## ScIrO4 [P21/c], (001)-oriented surface, 10.6 Å slab
r2SCAN+rVV10 results
theoretical bandgap energy: 0.0 eV

## Na3Cu3P2Se7S [P1]
PBEsol+D3 results
theoretical bandgap energy: 1.1 eV

## CaHgSn [P63mc]
HSE12s results
theoretical bandgap energy: 0.0 eV

## Zr3C2 [Immm]
HSE results
theoretical bandgap energy: 0.0 eV

## MgCdSe2 [I-42d]
HSE results
theoretical bandgap energy: 2.5 eV

## Y2ScGa6 [P6/mmm], (10-10)-oriented surface, 6.3 Å slab
HSE results
theoretical bandgap energy: 0.0 eV

## NbCoP [Pnma], (100)-oriented surface, 9.1 Å slab
HSE results
theoretical bandgap energy: 0.0 eV

## Sc2InN3 [Cmcm]
LDA results
theoretical bandgap energy: 0.6 eV

## AgInSn3 [C2/m], (001)-oriented surface, 11.6 Å slab
v2-sregTM results
theoretical bandgap energy: 0.0 eV

## NbCo2Al3 [P4/mmm]
GGA-PBEsol results
theoretical bandgap energy: 0.0 eV

## CaRuCoSi2 [I-4m2]
HSEsol results
theoretical bandgap energy: 0.0 eV

## AgGaP2Se6 [P-31c], ultrathin sheet, number of layers: 1
HSE06+D3 results
theoretical bandgap energy: 1.9 eV
experimental value: bulk AgGaP2Se6 (α, orthorhombic, Pbca): band gap = 2.6 eV